[MACE-MPA-0 (machine-learned potential)] AgCo2Cu4Pt (space group Pmm2, No. 25): bulk modulus = 139 GPa
[GGA-PBEsol] As2Co5Y2 (space group P4/mmm, No. 123): bulk modulus = 138 GPa
[PET-MAD-S 1.6 (machine-learned potential)] Hf6Ta (space group I4/mmm, No. 139): bulk modulus = 85 GPa
[PET-OMat-S (machine-learned potential)] CoFeMnNi9 (space group P4mm, No. 99): bulk modulus = 175 GPa
[HSE06 hybrid DFT] YCr2AlO6 (space group R3): bulk modulus = 209 GPa
[GGA-PBEsol] CaSe2Y (space group P4/mmm, No. 123): bulk modulus = 70 GPa
[GGA-PBEsol] Cd3Mg3Se4Te2 (space group P3m1, No. 156): bulk modulus = 45 GPa
[r2SCAN meta-GGA] C4NbW2Zr (space group P2/m, No. 10), constrained to the HfZrW2C4 lattice: bulk modulus = 296 GPa